First-principles data

Q: What does r2SCAN on HSE06 geometries give for a pair made of a substitutional Se atom and a substitutional Pt atom in Si-I (charge +1, spin 1/2, about C1 symmetry, nucleus: Se with 3 Si at 2.43 Å and 1 Pt at 2.52 Å, part of the defect, 2.52 Å from the atom with the most spin) (remark: sensitive to the k-mesh; rough, as it's sensitive to the k-mesh; the isotropic part lacks core polarization; in a test radical the isotropic part was over 25% off the all-electron value)?
A: The A_iso(⁷⁷Se) is -12.3 MHz and the ⁷⁷Se dipolar hyperfine constant T (A∥ = A_iso + 2T) is -3.40 MHz.